{"formula": "bare Cu(111) surface", "case": "Br atom (bonded to Al, and to 2 Cu of the surface) of intact adsorbed AlBr3, coverage 1.14 × 10¹⁴ cm⁻²", "xc": "RPBE ΔSCF on r²SCAN+rVV10 geometries", "remark": "its lab check passed, but had no case like this", "Br 3d5/2 core-level binding energy (CLBE, Fermi-level reference, aligned to one measured peak) [eV]": 69.06}
{"formula": "(101) surface of α-cristobalite SiO2 bearing 2.4 trimethylsiloxy and 2.4 OH groups per square nanometer", "case": "Br atom (bonded to Hf; accepting an H bond from O; one of 4 alike) of intact adsorbed HfBr4, coverage 0.61 × 10¹⁴ cm⁻²", "xc": "HSE06 ΔSCF on r²SCAN+rVV10 geometries", "remark": "its lab check passed, but had no case like this; one of several forms of this termination", "Br 3d5/2 binding energy (referenced to the vacuum level of the adsorbate-free surface, calibrated to one measured line) [eV]": 74.32}